Calculated properties

Q: What does GGA-PBE give for a two-dimensional structure of ordered ZrSe0.25S1.75?
A: The ionization energy is 6.30 eV.

Q: What does HSE06@PBE give for a sheet of InGaSeTe (R3m) (1 layer) (remark: doubtful)?
A: The ionization energy is 6.21 eV.

Q: What does PBE0@PBE give for a neutral bismuth-on-antimony antisite in a sheet of ordered BiSbSe0.5Te2.5 (20-atom cell)?
A: The ionization energy is 5.73 eV.

Q: What does PBE0@PBE give for a (010) slab of InGaAlAs3 (Imm2) (8.2 Å film)?
A: The ionization energy is 5.75 eV.

Task: estimate the r²SCAN+D3(BJ) result for a two-dimensional structure of GeSSe (P3m1) (2 layers) (remark: doubtful).
Answer: ionization energy 6.30 eV

Q: What does SCAN give for a two-dimensional structure of BiSbI6?
A: The ionization energy is 6.42 eV.

Q: What does r2SCAN meta-GGA give for a (110) slab of InGaAlP3 (C222_1) (10.6 Å film)?
A: The ionization energy is 5.16 eV.

Q: What does GGA-PBE give for a (11-20) slab of MgNiO2 (R-3m) (4.5 Å film)?
A: The ionization energy is 3.90 eV.

Task: estimate the GGA-PBEsol result for a (010) slab of GeSi2N4 (P2_1/m) (7.4 Å film).
Answer: ionization energy 5.87 eV

Q: What does GGA-PBE give for a (11-20) slab of LiCuS (P6_3/mmc) (5.8 Å film)?
A: The ionization energy is 5.30 eV.

Q: What does GGA-PBE give for a (110) slab of coloradoite (mercury telluride) (9.4 Å film)?
A: The ionization energy is 5.00 eV.
Experiment gives HgTe (F-43m) an ionisation energy of 5.5 eV (photoelectric threshold).

Q: What does HSE06 hybrid DFT give for a (110) slab of ordered PbS0.5Se0.5 (P4mm) (18.4 Å film)?
A: The ionization energy is 4.69 eV.